With DD-RSH-CAM, we obtain for Ir on Cd's site in wurtzite CdS (P63mc) (remark: a charge may not be stable) a most positive stable charge of 3 e. Calculations on the band of the bend of CH bonded to two C and Ru (mixed with the C-C stretch of CH bonded to two C and Ru; the 4th highest in wavenumber of 5 such; 2 modes per cell) at the reacting site before the step O-Ru(C5H5)* + HCOOH → O-Ru(O2CH)* + CpH (earlier: RuCp2 binds at O-H and loses Cp as CpH) on (101) surface of α-cristobalite SiO$_{2}$ with 4.9 Q³ silanols/nm² (1.6 nm² surface cell) with rev-vdW-DF2 (remark: such values missed their lab check in r2SCAN+rVV10) yield an intensity-weighted mean harmonic frequency of 968 cm-1.